Calculated properties

| formula | symmetry | system | functional | remark | formation energy [eV] |
|---|---|---|---|---|---|
| Ba2LaRuO6 | R-3 | neutral La-on-Ba antisite, 30-atom cell, from the pure elements | HSE06 | not the ground state; doubtful: it includes the strain energy of another functional's geometry | -1.20 |
| Ti10PtSb5 | I422, no. 97 | Va_Ti (q = 0) center (15-fold site), relative to the pure elements, supercell of 32 atoms | PBEsol | - | 1.97 |
| FePtPd2 | P4/mmm | neutral Pt vacancy, 32-atom cell, from the pure elements | r2SCAN | - | 1.77 |
| Pd3Sb2 | Ibam, no. 72 | Va_Sb (q = 0) center, supercell size: 30 atoms, chemical potential limit: Pd-rich | r2SCAN+SOC | doubtful: it includes the strain energy of another functional's geometry | 1.10 |
| ordered VW2.5Mo2.5 | C2/m, no. 12 | Va_V (q = 0) center, relative to the pure elements, supercell of 36 atoms | HSE06 | doubtful: it includes the strain energy of another functional's geometry | 4.73 |
| In2GaAlP4 | Pm | neutral In vacancy (site 2 of 4), 32-atom cell, from the pure elements | r2SCAN | - | 4.50 |
| Rb3LaCl6 | R-3, no. 148 | La_Rb (q = 0) center (site 2 of 2), relative to the pure elements, supercell of 30 atoms | AM05 | doubtful: it includes the strain energy of another functional's geometry | 1.77 |
| MnFe2ZnN | P4/mmm, no. 123 | Va_N (q = 0) center, relative to the pure elements, supercell of 30 atoms | HSE06 | doubtful: it includes the strain energy of another functional's geometry | 0.65 |
| YScRhNi | F-43m, no. 216 | Rh_Y (q = 0) center, relative to the pure elements, supercell of 32 atoms | r2SCAN | - | 1.34 |
| KCd2F5 | Immm, no. 71 | H_i (q = 0) center, relative to the pure elements, supercell of 32 atoms | HSE06 | doubtful: it includes the strain energy of another functional's geometry | 1.77 |
| HfZrNbS6 | - | Va_Hf (q = 0) center in a sheet, relative to the pure elements, supercell of 36 atoms | SG4 | doubtful: it includes the strain energy of another functional's geometry | 5.16 |
| ordered W0.25Mo0.75Se2 | Imm2, no. 44 | Mo_i (q = 0) center, relative to the pure elements, supercell of 24 atoms | MACE-MPA-0 (machine-learned potential) | doubtful: it includes the strain energy of another functional's geometry | 2.35 |